First-principles data

Calculations on a substitutional nickel impurity on a host site 0.7 Å below the stepped (321) face of molybdenum with rev-vdW-DF2 yield a signed vertical distance of Ni above the clean slab's top atoms of -0.95 Å, an off-centre displacement of the nickel atom of 0.20 Å, a nearest-neighbor Ni–Mo distance of 2.46 Å, a Ni Bader charge of -0.48 e and a maximum host-atom displacement Δr_max of 0.07 Å.
Calculations on Y/Ta co-substituted Pca2₁ ZrO₂ (Y on 12.5% of cation sites, Ta on 12.5% of cation sites) (relaxed lattice parameters and positions (zero stress), one Zr₂₄Y₄Ta₄O₆₄ SQS, no configurational averaging) with DFT-HSE06 (remark: not checked against measurements) yield an a lattice parameter of 5.281 Å, a b of 5.072 Å and a unit-cell dimension along the c axis of 5.102 Å.
With rev-vdW-DF2, we obtain for the surface reaction SiCl₃CH₂CHCH₂_ads → SiCl₂CH₂CHCH₂_ads + Cl_ads on NiSi(111), Ni/Si termination a length of the breaking Si-Cl bond in the transition state of 2.27 Å, a ν‡ (magnitude of the imaginary frequency, fixed slab) of 100 cm⁻¹, a net Bader charge on the adsorbate in the activated complex of -1.35 e and a ZPE correction to the forward barrier of -0.03 eV.
Calculations on CH₃C(CH₃)N* → CH₃C(CH₂)N* + H* on the Si-terminated TaSi₂(101̄2) surface with rev-vdW-DF2 (remark: not checked against measurements; the surface itself rearranges) yield a reaction energy with each species adsorbed separately of -0.09 eV.